[ωB97M-V//ωB97X-D3(BJ)] the gas-phase dissociative electron attachment e⁻ + HNiPr2 → CH3CHNHCH(CH3)2⁻ + CH3, parent molecule: diisopropylamine (remark: not checked against measurements): 0 K thermochemical threshold energy = 3.79 eV
[ωB97M-V//ωB97X-D3(BJ)] electron-induced ion-pair dissociation of gaseous ZnCl(NiPr2) into the ZnCl⁻ anion and a rearranged NiPr2⁺ cation (remark: not checked against measurements): 0 K thermochemical threshold energy = 5.96 eV
[ωB97M-V//ωB97X-D3(BJ)] gas-phase dissociative electron attachment e⁻ + InMe2(nPr) → InMe(nPr)⁻ + CH3 (remark: not checked against measurements): 0 K thermochemical threshold energy = 1.50 eV
[r2SCAN-D4//ωB97X-D3(BJ)] electron ionization of gaseous Lu(OH)2 with neutral loss of Lu(OH) to leave OH⁺ and 2 free electrons (remark: not checked against measurements): 0 K thermochemical threshold energy = 17.79 eV
[r2SCAN-D4//ωB97X-D3(BJ)] the gas-phase dissociative electron attachment e⁻ + Rh(CO)(CNMe) → Rh(CO)⁻ + CNMe, CNMe: methyl isocyanide (remark: not checked against measurements): 0 K thermochemical threshold energy = 0.57 eV
[B2GP-PLYP-D3(BJ)//ωB97X-D3(BJ)] gas-phase dissociative electron attachment e⁻ + SnCl2(OtBu) → SnCl2 + OtBu⁻ (remark: not checked against measurements): 0 K thermochemical threshold energy = -0.37 eV
[PBE0-D3(BJ)//ωB97X-D3(BJ)] the gas-phase dissociative ionization e⁻ + CCl2 → CCl + Cl⁺ + 2 e⁻: 0 K thermochemical threshold energy = 16.33 eV
[CCSD(T)//ωB97X-D3(BJ)] reaction POI2(g) + e⁻ → PI2⁻(g) + O(g) (remark: not checked against measurements): 0 K thermochemical threshold energy = 2.71 eV